{"compound": "Lu3ScV4O16", "space_group": "No. 21", "method": "PBE+U", "E_form [eV atom⁻¹]": -3.2}
{"compound": "AuAgSc2", "space_group": "No. 225", "method": "MACE-MPA-0 (machine-learned potential)", "E_form [eV atom⁻¹]": -0.6}
{"compound": "TaVP2", "space_group": "No. 44", "method": "PBEsol", "E_form [eV atom⁻¹]": -1.0}
{"compound": "TaW5", "space_group": "Cmmm", "method": "PBE+rVV10L", "remark": "doubtful: it includes the strain energy of another functional's geometry", "E_form [eV atom⁻¹]": -0.1}
{"compound": "1T-TaTe2", "space_group": "P-3m1", "method": "r2SCAN+rVV10", "remark": "doubtful: it includes the strain energy of another functional's geometry", "E_form [eV atom⁻¹]": -0.4}
{"compound": "ScAuH2F2", "space_group": "No. 160", "method": "LDA", "remark": "doubtful: it includes the strain energy of another functional's geometry", "E_form [eV atom⁻¹]": -1.6}
{"compound": "Au2CuSn3", "space_group": "C2/m", "method": "BLYP", "E_form [eV atom⁻¹]": 0.0}
{"compound": "Pr5Co2Sb", "space_group": "No. 140", "method": "PBE", "E_form [eV atom⁻¹]": -0.3}
{"compound": "MoReS4", "space_group": "P-6m2", "method": "PET-OMat-S (machine-learned potential)", "remark": "doubtful: it includes the strain energy of another functional's geometry", "E_form [eV atom⁻¹]": -0.6}
{"compound": "NaNb4O5F", "space_group": "No. 123", "method": "PBEsol", "E_form [eV atom⁻¹]": -2.4}
{"compound": "Ba3RhMn2O9", "space_group": "No. 160", "method": "PBEsol", "E_form [eV atom⁻¹]": -2.2}
{"compound": "TaMoGe2Si2", "space_group": "Cm", "method": "PET-OMAD-S (machine-learned potential)", "E_form [eV atom⁻¹]": -0.4}